Simulation summary

formula; case; functional; remark; result
AB-type thermal ALD process (A = Ru₃(CO)₁₂, B = Al(CH₃CH(CH₂)CH₃)3) for RuAl on Al-terminated RuAl(100); doses: 10 Pa for 2 s then 100 Pa for 10 s, with 5 s purges; a mean-field microkinetic model on r²SCAN+rVV10//rev-vdW-DF2 (worse than guessing on published processes); "this model missed its lab check; growth from the precursor alone may be false; the model has no sink for the precursor's carbon, so any that stays limits growth; no growth of RuAl, with solid C favoured; that may be false, as this functional puts deposition too far uphill; the co-reactant alone keeps depositing its own metal"; net Ru growth per cycle at 400 °C 0.0051 atoms/nm²
Ru-on-Ru(10-15) thermal ALD (Ru(EtCp)(dmpd) → O₃); doses: 10 Pa for 2 s then 100 Pa for 10 s, with 5 s purges, dmpd: 2,4-dimethylpentadienyl; a mean-field microkinetic model on optB88-vdW//rev-vdW-DF2 (worse than guessing on published processes); "this model missed its lab check; every site acts as a step edge in the model; the precursor already loosens a ligand as it lands; the model has no sink for the precursor's carbon, so any that stays limits growth; saturation is unsure, as dense layers rebuild the surface; self-limited growth"; "net Ru growth per cycle at 200 °C 1.4 atoms/nm²; net Ru growth per cycle at 300 °C 1.8 atoms/nm²; net Ru growth per cycle at 400 °C 1.7 atoms/nm²"